DFT results

m-hafnium oxide, pair made of the F interstitial and Hf-site In (F<sub>i</sub>–In<sub>Hf</sub>)
functional: PBE0
remark: In_Hf–F_i can rearrange into a lower defect; F_i can rearrange into a lower defect
binding energy (positive if they attract) (In_Hf(-1) + F_i(-1) → In_Hf–F_i(-2)): -0.06 eV